{"formula": "vanadium(II) fluoride", "sg": "No. 136", "case": "-0.5% biaxial strain in the (001) plane", "xc": "HSE03", "calculated bandgap energy [eV]": 2.76}
{"formula": "HfNbSe6Zr", "case": "two-dimensional crystal, -0.75% biaxial strain in its plane", "xc": "PET-OMAD-S (machine-learned potential)", "energy difference ΔE with respect to the unstrained lattice [meV/atom]": 0.976, "mean in-plane 2D stress (positive = tensile) [N/m]": -0.568}